DFT results

Formula, Case, Theory, Remark, ΔE_sub of B relative to the most stable B state there [eV], Energy of the B interstitial relative to the lowest-energy B configuration there [eV]
boron diffusing along a symmetric Σ3 (111)[11̄0] tilt boundary in FCC iridium, -, RPBE, the same calculation in r2SCAN missed its lab check, 0.55, 0.00
B migration along the Σ5 (310)[001] symmetric tilt grain boundary in fcc Cu, -, r²SCAN, this method missed its lab check, 0.80, 0.00
"B hopping along the Cu/TiN coincidence interface (Cu(111) ∥ TiN(111), Ti-terminated)", "coincidence-site match of 4:3 surface cells, θ = 30°, TiN strain -2.4%, -2.4%", RPBE, the same calculation in r2SCAN missed its lab check; an idealized interface, 0.48, 0.00